Calculated properties

Formula & Space group & Method & Electronic part of the relative permittivity (εel) & Optical refractive index & Birefringence & Reflectance R (hν < Eg) & Clamped-ion polarisability [Å³ per formula unit] \\
\hline
monoclinic Nd3Si2S8Br & C2/c & HSE06 & 5.44 & 2.33 & 0.064 & 0.160 & 47.1 \\
monoclinic Cd2UO5 & C2/c & HSE06 & 4.08 & 2.02 & 0.084 & 0.114 & 14.2 \\
orthorhombic Ca3MgTe4 & Cmmm & HSE06 & 6.23 & 2.50 & 0.005 & 0.183 & 37.0 \\
Mg2V2O7 & C2/m & HSE06 & 3.81 & 1.95 & 0.187 & 0.104 & 15.3 \\